r²SCAN+rVV10 run on Rh(111) (clean surface), surface Rh atom (bonded to 9 Rh, and to C of the adsorbate; level with the adsorbate-free surface's top heavy atom; one of 6 alike) beside reacted InMe3 (split into CH3In (on Rh) and 2 × CH3 (on Rh)), adsorbate coverage of 1.01 per nm² (remark: other products may be lower) finished: shortest bond length Rh-Rh = 2.65 Å, longest bond length Rh-Rh = 2.71 Å, bond length Rh-C (to the adsorbate) = 2.26 Å